Calculated properties

Formula & System & Functional & Remark & Result \\
\hline
alpha-quartz silica & complex of arsenic replacing silicon and hydrogen at an interstitial site, total magnetic moment 0 μB for q = +2 and 1 μB for q = +1 & HSE06 + one-dimensional multiphonon theory & it has rearranged away from the named sites; one charge is never the lowest (negative U); the pair isn't bound at some charges; one vibration describes it poorly; other routes probably dominate; depends on where the coupling is taken; such values missed their lab check badly, and real capture can be far faster & direct non-radiative multiphonon capture cross-section for electrons at 300 K, defect initially in charge state +2 5.3e-19 cm²; direct non-radiative multiphonon capture cross-section for electrons at 150 K, defect initially in charge state +2 9.1e-19 cm²; direct non-radiative multiphonon capture cross-section for electrons at 450 K, defect initially in charge state +2 5.6e-19 cm²; electron capture coefficient Cn at 300 K by direct multiphonon capture, initial charge state +2 8.8e-12 cm³/s; activation energy of the electron capture cross-section near 300 K, charge state +2 -0.01 eV \\
amorphous InGaZnO4 of low density (5.53 g/cm³) & O atom (neighbours Zn at 1.88 Å (which has 3 O), Ga at 1.89 Å (4 O), Zn at 2.07 Å (4 O), Zn at 2.09 Å (4 O); 2.21 Å from the defect) at an O vacancy (charge +2; the missing O was bonded to 2 Ga and 3 Zn; nearest metals Zn at 2.1 Å, Ga at 2.2 Å, Zn at 2.4 Å, Zn at 2.4 Å and Ga at 2.8 Å), 1 eV broadening, energy scale calibrated to ZnO's measured peak & r2SCAN with half a core hole & not checked against measurements; a learned potential made the glass; includes a lasting rearrangement of the glass & cross-section at the top of the only O K-edge NEXAFS peak 1.49 Mb \\
gas-phase reaction between Al(CH₃)₂Cl and SiH₂ yielding the insertion product Al(SiH₂Cl)(CH₃)₂ & - & ωB97M-V//ωB97X-D3(BJ) & this method missed its lab check on activation energies & relative enthalpy ΔH of the singlet TS in step 2 of 2 at 298 K (separated reactants as zero) -134.6 kJ mol⁻¹ \\
reaction C2H2* → 2 CH* on Si-terminated MnP-type RhSi(011) (axes b < a < c) & - & r2SCAN+rVV10//rev-vdW-DF2 & not checked against measurements & energy change of the surface reaction, each species adsorbed on its own 1.61 eV \\